First-principles data

[r²SCAN] amorphous gallium-zinc oxide (1:1 Ga:Zn), O atom (bonded to 1 Ga and 2 Zn; 3.56 Å from the defect) (the higher in shift of 2 such) at an O vacancy holding one H (charge +1; as H on metal; the missing O was bonded to 2 Ga and 1 Zn; nearest metals Ga at 1.8 Å, Zn at 2.0 Å, Ga at 2.8 Å, Ga at 3.5 Å and Ga at 3.6 Å) (remark: not checked against measurements; a learned potential made the glass; without the cell's charged background, about 0.2 eV higher per unit of positive charge; with the core hole its sign may differ): O 1s BE shift (initial state only) vs. mean O BE of the defect-free film = 0.14 eV, O 1s binding energy shift in the initial-state approximation, relative to the same atom without the defect = 0.20 eV
[r²SCAN] a-In–Ga–Zn–O with cation ratio In:Ga:Zn = 1:3:2, O atom (of a hydroxyl; neighbours Ga at 1.95 Å (which has 4 O), Zn at 2.00 Å (5 O), Zn at 2.22 Å (4 O); H at 1.003 Å; 1.0 Å from the defect) at interstitial H (charge +1; as a hydroxyl; nearest metals Ga at 2.3 Å, Zn at 2.4 Å, Zn at 2.5 Å, Zn at 2.7 Å and Ga at 2.9 Å) (remark: not checked against measurements; a learned potential made the glass; includes a lasting rearrangement of the glass; without the cell's charged background, about 0.2 eV higher per unit of positive charge; with the core hole its sign may differ): O 1s BE shift (initial state only) vs. mean O BE of the defect-free film = 1.25 eV, O 1s binding energy shift in the initial-state approximation, relative to the same atom without the defect = 0.95 eV
[r²SCAN] amorphous indium-gallium oxide (1:5 In:Ga), O atom (neighbours Ga at 1.83 Å (which has 4 O), Ga at 1.86 Å (4 O), Ga at 1.93 Å (4 O); 2.45 Å from the defect) at interstitial H (charge -1; as H on metal; nearest metals Ga at 1.7 Å, Ga at 1.8 Å, Ga at 2.7 Å, Ga at 3.2 Å and Ga at 3.2 Å) (remark: not checked against measurements; a learned potential made the glass; usually not the lowest form at this charge; without the cell's charged background, about 0.2 eV higher per unit of positive charge; with the core hole its sign may differ): O 1s BE shift (initial state only) vs. mean O BE of the defect-free film = 0.05 eV, O 1s binding energy shift in the initial-state approximation, relative to the same atom without the defect = -0.74 eV
[r²SCAN] a-In–Ga–Zn–O with cation ratio In:Ga:Zn = 1:4:1, O atom (bonded to 1 In and 2 Ga; 3.38 Å from the defect) at interstitial H (charge -1; as a hydroxyl; nearest metals Ga at 2.4 Å, Ga at 2.4 Å, Ga at 2.5 Å, In at 2.6 Å and Ga at 2.8 Å) (remark: not checked against measurements; a learned potential made the glass; metals trap two of the electrons, and in HSE06 such forms are almost never as stable as charge +1; includes a lasting rearrangement of the glass; without the cell's charged background, about 0.2 eV higher per unit of positive charge; with the core hole its sign may differ): O 1s BE shift (initial state only) vs. mean O BE of the defect-free film = -0.02 eV, O 1s binding energy shift in the initial-state approximation, relative to the same atom without the defect = -0.41 eV
[r²SCAN] a-In–Ga–Zn–O with cation ratio In:Ga:Zn = 4:1:1, O atom (bonded to 2 In and 1 Ga; 2.68 Å from the defect) at an O vacancy with one H 4.2 Å away (charge -1; as H on metal; the missing O was bonded to 1 In and 2 Ga; the metals nearest to the vacant site are Zn at 1.7 Å, In at 1.8 Å, In at 2.3 Å, In at 2.4 Å and Ga at 3.5 Å) (remark: not checked against measurements; a learned potential made the glass; metals trap two of the electrons, and in HSE06 such forms are almost never as stable as charge +1; without the cell's charged background, about 0.2 eV higher per unit of positive charge; with the core hole its sign may differ): O 1s BE shift (initial state only) vs. mean O BE of the defect-free film = -0.55 eV, O 1s binding energy shift in the initial-state approximation, relative to the same atom without the defect = -0.21 eV
[r²SCAN] amorphous gallium-zinc oxide (2:1 Ga:Zn), O atom (bonded to 1 Ga and 3 Zn; 3.96 Å from the defect) at interstitial H (charge -1; as a hydroxyl; nearest metals Zn at 2.3 Å, Ga at 2.4 Å, Ga at 2.5 Å, Ga at 2.7 Å and Ga at 2.8 Å) (remark: not checked against measurements; a learned potential made the glass; metals trap two of the electrons; includes a lasting rearrangement of the glass; without the cell's charged background, about 0.2 eV higher per unit of positive charge; with the core hole its sign may differ): O 1s BE shift (initial state only) vs. mean O BE of the defect-free film = 0.21 eV, O 1s binding energy shift in the initial-state approximation, relative to the same atom without the defect = 0.02 eV
[r²SCAN] amorphous indium-gallium oxide (1:1 In:Ga), O atom (bonded to 1 In and 2 Ga; 3.89 Å from the defect) at interstitial H (charge -1; as H on metal; nearest metals In at 1.8 Å, In at 2.2 Å, In at 2.5 Å, Ga at 3.0 Å and Ga at 3.2 Å) (remark: not checked against measurements; a learned potential made the glass; usually not the lowest form at this charge; without the cell's charged background, about 0.2 eV higher per unit of positive charge; with the core hole its sign may differ): O 1s BE shift (initial state only) vs. mean O BE of the defect-free film = 0.40 eV, O 1s binding energy shift in the initial-state approximation, relative to the same atom without the defect = -0.09 eV
[r²SCAN] amorphous In-Zn oxide (In:Zn = 5:1), O atom (bonded to 2 In and 2 Zn; 3.02 Å from the defect) at interstitial H (charge +1; as a hydroxyl; nearest metals Zn at 2.5 Å, Zn at 2.5 Å, In at 2.7 Å, In at 2.7 Å and In at 2.8 Å) (remark: not checked against measurements; a learned potential made the glass; without the cell's charged background, about 0.2 eV higher per unit of positive charge; with the core hole its sign may differ): O 1s BE shift (initial state only) vs. mean O BE of the defect-free film = -0.26 eV, O 1s binding energy shift in the initial-state approximation, relative to the same atom without the defect = -0.14 eV
[r²SCAN] amorphous In-Ga oxide (In:Ga = 2:1), O atom (bonded to 2 In and 2 Ga; 2.31 Å from the defect) at an O vacancy holding one H (charge -1; as H on metal; the missing O was bonded to 1 In and 2 Ga; nearest metals Ga at 1.7 Å, Ga at 1.9 Å, In at 1.9 Å, In at 3.2 Å and In at 3.3 Å) (remark: not checked against measurements; a learned potential made the glass; it may ionize in a larger cell; metals trap two of the electrons, and in HSE06 such forms are almost never as stable as charge +1; without the cell's charged background, about 0.2 eV higher per unit of positive charge; with the core hole its sign may differ): O 1s BE shift (initial state only) vs. mean O BE of the defect-free film = 0.53 eV, O 1s binding energy shift in the initial-state approximation, relative to the same atom without the defect = 0.10 eV
[r²SCAN] amorphous indium-zinc oxide (1:3 In:Zn), O atom (bonded to 1 In and 3 Zn; 2.83 Å from the defect) at an O vacancy holding one H (charge +1; as H on metal; the missing O was bonded to 2 In and 2 Zn; nearest metals Zn at 1.9 Å, Zn at 2.2 Å, In at 2.4 Å, In at 2.4 Å and Zn at 3.1 Å) (remark: not checked against measurements; a learned potential made the glass; without the cell's charged background, about 0.2 eV higher per unit of positive charge; with the core hole its sign may differ): O 1s BE shift (initial state only) vs. mean O BE of the defect-free film = 0.75 eV, O 1s binding energy shift in the initial-state approximation, relative to the same atom without the defect = 0.24 eV
[r²SCAN] a-InGaZnO₄ (cooling rate 3 K/ps), O atom (bonded to 2 Ga and 1 Zn; 2.89 Å from the defect) at an O vacancy (charge +2; the missing O was bonded to 1 In and 1 Ga; nearest metals In at 2.3 Å, Zn at 2.9 Å, Ga at 3.1 Å, In at 3.2 Å and In at 3.3 Å) (remark: not checked against measurements; a learned potential made the glass; includes a lasting rearrangement of the glass; without the cell's charged background, about 0.2 eV higher per unit of positive charge; with the core hole its sign may differ): O 1s BE shift (initial state only) vs. mean O BE of the defect-free film = 0.65 eV, O 1s binding energy shift in the initial-state approximation, relative to the same atom without the defect = 0.32 eV
[r²SCAN] a-In–Ga–Zn–O with cation ratio In:Ga:Zn = 3:2:1, O atom (neighbours Ga at 1.88 Å (which has 4 O), Ga at 1.90 Å (5 O), In at 2.41 Å (6 O), In at 2.43 Å (5 O); 2.47 Å from the defect) at interstitial H (charge -1; as H on metal; nearest metals In at 1.8 Å, Ga at 1.9 Å, Ga at 2.3 Å, In at 2.6 Å and Ga at 3.7 Å) (remark: not checked against measurements; a learned potential made the glass; usually not the lowest form at this charge; includes a lasting rearrangement of the glass; without the cell's charged background, about 0.2 eV higher per unit of positive charge; with the core hole its sign may differ): O 1s BE shift (initial state only) vs. mean O BE of the defect-free film = 0.23 eV, O 1s binding energy shift in the initial-state approximation, relative to the same atom without the defect = -0.47 eV
[r²SCAN] amorphous In2O3, O atom (neighbours In at 2.15 Å (which has 5 O), In at 2.16 Å (6 O), In at 2.18 Å (6 O), In at 2.42 Å (5 O); 2.75 Å from the defect) at an O vacancy (charge 0; the missing O was bonded to 4 In; nearest metals In at 1.8 Å, In at 1.9 Å, In at 2.2 Å, In at 2.9 Å and In at 3.5 Å) (remark: not checked against measurements; a learned potential made the glass; it may ionize in a larger cell; with the core hole its sign may differ): O 1s BE shift (initial state only) vs. mean O BE of the defect-free film = 0.26 eV, O 1s binding energy shift in the initial-state approximation, relative to the same atom without the defect = 0.22 eV
[r²SCAN] amorphous In-Ga oxide (In:Ga = 3:1), O atom (bonded to 3 In and 1 Ga; 3.11 Å from the defect) at an O vacancy (charge 0; the missing O was bonded to 2 In and 1 Ga; nearest metals In at 1.6 Å, Ga at 1.6 Å, In at 2.3 Å, In at 3.2 Å and Ga at 3.5 Å) (remark: not checked against measurements; a learned potential made the glass; with the core hole its sign may differ): O 1s BE shift (initial state only) vs. mean O BE of the defect-free film = -0.07 eV, O 1s binding energy shift in the initial-state approximation, relative to the same atom without the defect = -0.11 eV
[r²SCAN] amorphous indium-zinc oxide (1:2 In:Zn), O atom (bonded to 3 In and 1 Zn; 3.04 Å from the defect) at an O vacancy holding one H (charge -1; as H on metal; the missing O was bonded to 2 In and 2 Zn; nearest metals Zn at 1.9 Å, In at 2.1 Å, Zn at 2.4 Å, In at 2.5 Å and Zn at 2.9 Å) (remark: not checked against measurements; a learned potential made the glass; it may ionize in a larger cell; metals trap two of the electrons, and in HSE06 such forms are almost never as stable as charge +1; includes a lasting rearrangement of the glass; without the cell's charged background, about 0.2 eV higher per unit of positive charge; with the core hole its sign may differ): O 1s BE shift (initial state only) vs. mean O BE of the defect-free film = -0.43 eV, O 1s binding energy shift in the initial-state approximation, relative to the same atom without the defect = 0.10 eV
[r²SCAN] amorphous indium-zinc oxide (2:1 In:Zn), O atom (neighbours Zn at 1.96 Å (which has 4 O), In at 2.10 Å (6 O), In at 2.22 Å (5 O); 2.36 Å from the defect) at an O vacancy with one H 4.4 Å away (charge -1; as H on metal; the missing O was bonded to 2 In and 2 Zn; the metals nearest to the vacant site are In at 1.8 Å, In at 2.0 Å, Zn at 2.2 Å, Zn at 3.2 Å and In at 3.5 Å) (remark: not checked against measurements; a learned potential made the glass; the structure isn't a minimum in HSE06; it may ionize in a larger cell; metals trap two of the electrons, and in HSE06 such forms are almost never as stable as charge +1; without the cell's charged background, about 0.2 eV higher per unit of positive charge; with the core hole its sign may differ): O 1s BE shift (initial state only) vs. mean O BE of the defect-free film = -0.83 eV, O 1s binding energy shift in the initial-state approximation, relative to the same atom without the defect = -0.70 eV
[r²SCAN] amorphous In-Ga-Zn oxide (In:Ga:Zn = 1:1:4), O atom (bonded to 1 Ga and 3 Zn; 2.96 Å from the defect) at an O vacancy holding one H (charge +1; as H on metal; the missing O was bonded to 2 Ga and 2 Zn; nearest metals Ga at 1.8 Å, Ga at 1.9 Å, Zn at 2.5 Å, Zn at 2.7 Å and Zn at 3.3 Å) (remark: not checked against measurements; a learned potential made the glass; includes a lasting rearrangement of the glass; without the cell's charged background, about 0.2 eV higher per unit of positive charge; with the core hole its sign may differ): O 1s BE shift (initial state only) vs. mean O BE of the defect-free film = 0.51 eV, O 1s binding energy shift in the initial-state approximation, relative to the same atom without the defect = 0.03 eV
[r²SCAN] a-In–Ga–Zn–O with cation ratio In:Ga:Zn = 2:3:1, O atom (neighbours Ga at 1.85 Å (which has 4 O), In at 2.09 Å (5 O), In at 2.14 Å (4 O); 2.57 Å from the defect) at an O vacancy (charge +2; the missing O was bonded to 3 In; nearest metals In at 2.2 Å, In at 2.4 Å, In at 2.7 Å, Ga at 2.8 Å and Zn at 3.3 Å) (remark: not checked against measurements; a learned potential made the glass; without the cell's charged background, about 0.2 eV higher per unit of positive charge; with the core hole its sign may differ): O 1s BE shift (initial state only) vs. mean O BE of the defect-free film = 0.42 eV, O 1s binding energy shift in the initial-state approximation, relative to the same atom without the defect = 0.77 eV
[r²SCAN] amorphous In-Ga-Zn oxide (In:Ga:Zn = 5:1:3), O atom (bonded to 2 In and 2 Zn; 2.70 Å from the defect) at interstitial H (charge -1; as H on metal; nearest metals In at 1.8 Å, In at 1.9 Å, Zn at 2.7 Å, Zn at 3.4 Å and In at 3.4 Å) (remark: not checked against measurements; a learned potential made the glass; usually not the lowest form at this charge; includes a lasting rearrangement of the glass; without the cell's charged background, about 0.2 eV higher per unit of positive charge; with the core hole its sign may differ): O 1s BE shift (initial state only) vs. mean O BE of the defect-free film = 0.20 eV, O 1s binding energy shift in the initial-state approximation, relative to the same atom without the defect = -0.09 eV
[r²SCAN] amorphous Ga-Zn oxide (Ga:Zn = 5:1), O atom (bonded to 2 Ga and 1 Zn; 2.76 Å from the defect) at an O vacancy with one H 2.0 Å away (charge -1; as H on metal; the missing O was bonded to 3 Ga; the metals nearest to the vacant site are Ga at 1.2 Å, Ga at 1.5 Å, Ga at 2.9 Å, Ga at 3.3 Å and Ga at 3.5 Å) (remark: not checked against measurements; a learned potential made the glass; metals trap two of the electrons; includes a lasting rearrangement of the glass; without the cell's charged background, about 0.2 eV higher per unit of positive charge; with the core hole its sign may differ): O 1s BE shift (initial state only) vs. mean O BE of the defect-free film = -0.51 eV, O 1s binding energy shift in the initial-state approximation, relative to the same atom without the defect = -0.12 eV
[r²SCAN] amorphous gallium-zinc oxide (1:2 Ga:Zn), O atom (bonded to 2 Ga and 2 Zn; 3.76 Å from the defect) at interstitial H (charge +1; as a hydroxyl; nearest metals Ga at 2.4 Å, Zn at 2.5 Å, Zn at 2.6 Å, Zn at 2.8 Å and Ga at 2.9 Å) (remark: not checked against measurements; a learned potential made the glass; includes a lasting rearrangement of the glass; without the cell's charged background, about 0.2 eV higher per unit of positive charge; with the core hole its sign may differ): O 1s BE shift (initial state only) vs. mean O BE of the defect-free film = 0.23 eV, O 1s binding energy shift in the initial-state approximation, relative to the same atom without the defect = 0.03 eV